At the r2SCAN+rVV10 level, Ca2Ga3Si (space group Pmm2, No. 25) (remark: 69% if the elements aren't told apart) shows a fractional area of the dominant set of symmetry-equivalent faces on the Wulff polyhedron of 51 %.
At the r2SCAN+rVV10 level, InSiS3 (space group P1, No. 1) (remark: with most of the surface rearranged) shows a fractional area of the dominant set of symmetry-equivalent faces on the Wulff polyhedron of 22 % and a flatness of the equilibrium crystal shape of 1.17.